the Br⁻ + Ba channel in DEA to gaseous BaBr was studied in PBE0-D3(BJ)//ωB97X-D3(BJ) (remark: not checked against measurements), where its thermochemical threshold energy at 0 K equals 0.92 eV.

Within HSE06 on r²SCAN geometries, an In atom (neighbours O at 2.16, 2.20, 2.21 and 2.21 Å; nearest metal Zn at 3.07 Å; 1.97 Å from the defect) with the most spin in its sphere at an O vacancy (charge +1; the missing O was bonded to 3 In and 1 Zn; nearest metals In at 2.0 Å, Zn at 2.1 Å, In at 2.2 Å, In at 2.6 Å and Zn at 3.6 Å) in amorphous InGaZnO_x (In/Ga/Zn molar ratio 2/1/2) (remark: a learned potential made the glass; this form is never the stable one in HSE06) is found to have a net s spin on the atom (in its PAW sphere) of 0.134 electrons, a net p spin on the atom (in its PAW sphere) of 0.087 electrons and a net d spin on the atom (in its PAW sphere) of 0.004 electrons.

Within r2SCAN meta-GGA, Be-substituted GaAs (F-43m, 3.7% Be occupancy on the Ga site, 8.1×10²⁰ cm⁻³) (periodic array of neutral dopants, at the undoped r2SCAN lattice, no spin-orbit coupling) (remark: not checked against measurements) is found to have a shift of the valence band edge on doping (aligned at the host's cores) of 0.050 eV, a spectral weight kept by the valence band edge of 99 %, a share of the valence band edge on Be of 0.6 %, a shift of the conduction band edge on doping (aligned at the host's cores) of 0.078 eV, a spectral weight kept by the conduction band edge of 97 % and a share of the conduction band edge on Be of 0.4 %.

One impact of a neutral 25 eV Cl atom on clean (1̄11) surface of monoclinic HfO₂ (incident along the normal, aimed at a point 0.1 Å from the highest Hf atom, on a line that passes 1.69 Å from O at the top and 0.10 Å from Hf 0.9 Å below the top, slab at 0 K, depths below the host's highest atom, negative above it) was studied in r²SCAN molecular dynamics (remark: one trajectory, not a mean), where its gain in potential energy (at 33.9 fs) equals 4.37 eV, its gain in potential energy (at 42.1 fs) equals 1.74 eV, its gain in potential energy (at 50.1 fs) equals 3.86 eV, its gain in potential energy (at 58.3 fs) equals 5.12 eV, its gain in potential energy (at 98.8 fs) equals 9.83 eV and its gain in potential energy (at 139 fs) equals 10.17 eV.

Ag-substituted m-phase ZrO₂ (P21/c) with an Ag cation fraction of 6.25% and a compensating O-vacancy fraction of 4.69% (stress-free, one quasi-random Zr30Ag2O61 cell) was studied in GGA-PBEsol, where its mean static permittivity (at fixed strain) equals 20.0, its lowest principal static permittivity (at fixed strain) equals 17.0, its middle principal static permittivity (at fixed strain) equals 20.9 and its highest principal static permittivity (at fixed strain) equals 22.0.

Within ωB97M-V/C-PCM//B3LYP-D4, the aqueous oxidation of the Si-Si bond of SiH2(OH)-SiH2BH3⁻ (a cluster model of boron-doped silicon) by H2O2 (3 further explicit waters, etchant at 1 mol/L, multistep oxidation) (remark: this method missed its lab check; the change with temperature is unreliable) is found to have a log10 of the Eyring rate per bond in s⁻¹ (80 °C, 1 mol/L of etchant) of -6.9.

RP-phase Sr₂TiO₄ ((001) film at +2% biaxial strain, space group Fmm2, the ideal Ruddlesden-Popper cell's axes a ≤ b, single domain at 0 K and fixed strain) was studied in GGA-PBEsol (remark: the same calculation in r2SCAN+rVV10 missed its lab check; functionals disagree on whether it's polar; the cell is polar, so this may be a frozen ferroelectric's response), where its permittivity between fields of ±1 MV/cm (normal to the film) equals 17.9, its polarization induced by 1 MV/cm (normal to the film) equals 1.50 μC/cm² and its energy density stored at 1 MV/cm (normal to the film) equals 0.75 J/cm³.

the gas-phase reaction [Sn(NH2)2]2 → 2 Sn(NH2)2 was studied in a collision-limit estimate on ωB97M(2)//PBE0-D3(BJ) (remark: not checked against measurements), where its log10 of an upper bound on the high-pressure rate constant in s⁻¹ (200 °C) equals 4.3, its log10 of an upper bound on the high-pressure rate constant in s⁻¹ (300 °C) equals 7.0 and its log10 of an upper bound on the high-pressure rate constant in s⁻¹ (400 °C) equals 8.9.

gaseous Ru(O2CH)3 (name: tris(formato)ruthenium) was studied in ωB97M-V//ωB97X-D3(BJ) (remark: not checked against measurements; far from the other functionals), where its vertical ionization energy equals 9.38 eV.

the gas-phase dissociative electron attachment e⁻ + ZrCpF2 → ZrCpF⁻ + F was studied in r²SCAN-D4//ωB97X-D3(BJ) (remark: not checked against measurements; a ground state's spin is unsure), where its thermochemical threshold energy at 0 K equals 5.99 eV.

the second transition state (TS2) on the pathway in which HF₂⁻ attacks GeH(GeH₃)₂-SiH₃ (a cluster representing SiGe) in water and breaks its Ge–Si bond (3 further explicit waters, etchant at 1 mol/L, direct path with no adduct; at this point: Ge-O forms and 2 H transfers) was studied in ωB97M-V/SMD//B3LYP-D4, where its intrinsic atomic orbital charge on the central Ge equals 0.61 e, its intrinsic atomic orbital charge on the leaving Si equals -0.16 e and its Ge-O Wiberg bond order (forming bond) equals 0.10.

isolated Ag atom on a suspended pristine 1T-PtS₂ monolayer (at the transition state for passing through) was studied in r²SCAN+rVV10 (remark: the highest hop lies on one face, not in the crossing), where its deformation energy of the sheet equals 5.46 eV.